DFT results

Calculations on Li2NiCuO4 (space group P2/m) with GGA-PBEsol yield a shortest Ni–X distance (X any atom) of 1.881 Å.